Calculated properties

1. distrontium silicide (Sr₂Si) (Pnma, No. 62), (010) surface, 10.2 Å film: HSE06@PBE conduction band minimum below the vacuum level 2.3 eV
2. In₂Al₂PAs₃(010) surface (Cm, No. 8), 10.3 Å film: PBEsol conduction band minimum below the vacuum level 4.4 eV
3. zincblende indium bismuthide(110) surface, 9.7 Å film: PBE conduction band minimum below the vacuum level 4.0 eV
4. stishovite (silica) (P4₂/mnm, No. 136), (001) surface, 8.1 Å film: PW91 conduction band minimum below the vacuum level 4.4 eV; vs experiment: SiO2 (phase not stated): electron affinity = 0.9 eV
5. HgZnSe₂(112̄0) surface (P3m1, No. 156), 8.3 Å film: RPBE conduction band minimum below the vacuum level 4.2 eV
6. B2 cesium bromide(110) surface, 18.0 Å film: HSE06@PBE conduction band minimum below the vacuum level 1.0 eV
7. In2GaSb3 (P3m1), (11-20) surface, 4.5 Å film: LDA conduction band minimum below the vacuum level 3.8 eV
8. Ga₃P₂As(010) surface (Imm2, No. 44), 5.8 Å film: PBE+SOC conduction band minimum below the vacuum level 4.9 eV